Compound & Space group & Case & Theory & Remark & Energy relative to the C2/m ordering with 47% unlike pairs [meV/atom] \\
\hline
FeCo3Si2 & Cm & Cm order with 53% unlike pairs & r²SCAN & doubtful & 155.8 \\